Simulation summary

## chalcopyrite-type CuPN₂, Ru replacing Cu, x_Ru = 10%
PBEsol results
net magnetic moment of the simulation cell (spin only): 1 Bohr magnetons
maximum local spin moment: 0.520 Bohr magnetons